| Compound | Case | Method | Remark | Result |
|---|---|---|---|---|
| β-Si3N4(0001) with 6.0 NH2 and 6.0 NH per nm² | band of the twist of NH2 bonded to Hf and Si (one mode per cell) at the reacting site after the step N-H* + Hf(NMe2)4 → N-Hf(NMe2)3* + HNMe2, 1.5 nm² cell | GGA-PBEsol | not checked against measurements; the product may have lower forms | IR intensity per cell with the field normal to the surface 0.0 km/mol |
| amorphous SiO2 with a surface OH density of 4.1 nm⁻² | band of the bend of OH bonded to Si (mixed with the Si-O stretch of OH bonded to Si; motion of the slab's own bonds; the 2nd highest in wavenumber of 4 such; one mode per cell) at the reacting site before the step O-H* + SiMe2(NMe2)2 → O-SiMe(NMe2)2* + CH4, cell area 1.5 nm² | GGA-PBEsol | not checked against measurements; one small patch, and a learned potential made the glass; rough, from few k-points | IR intensity per cell summed over both in-plane directions 41 km/mol |
| Si(111) with 100% of its topmost atoms present as Si–H (one H each) | band of the symmetric Mo-O stretch of O bonded to Mo (one mode per cell) at the reacting site after the step Si-H* + MoO2Cl2 → Si-MoO2Cl* + HCl, cell area 1.2 nm² | rev-vdW-DF2 | not checked against measurements; the product may have lower forms | IR intensity per cell with the field normal to the surface 15 km/mol |
| hydroxylated monoclinic HfO2(-111) with terminal and bridging OH densities of 2.3 and 2.3 nm⁻² respectively | band of the skeletal bend at C bonded to C and three F (mixed with the skeletal bend at Hf bonded to seven O; skeletal bend at C bonded to C and two O; the 4th highest in wavenumber of 4 such; one mode per cell) at the reacting site after the step OH* + CF3COOH → O2CCF3* + H2O, cell area 1.3 nm² | GGA-PBEsol | not checked against measurements; the product may have lower forms | IR intensity per cell with the field normal to the surface 0.0 km/mol |